At the r2SCAN with HSE06 band edges level, copper in an interstitial position in Mg3Cs4H10 in Cmce (in equilibrium with the host's decomposition products) (remark: further charges may be stable) shows a formation energy at the VBM for charge state +3 of -2.47 eV, a formation energy at the VBM for charge state +2 of -1.78 eV, a formation energy at the VBM for charge state +1 of -0.62 eV, a formation energy at the VBM for charge state 0 of 2.52 eV and a formation energy at the VBM for charge state -1 of 6.07 eV.